First-principles data

| Formula | Symmetry | Theory | net magnetization [Bohr magnetons per atom] |
|---|---|---|---|
| Cr2MoRh6Pt3 | C2/m | BLYP | 0.37 |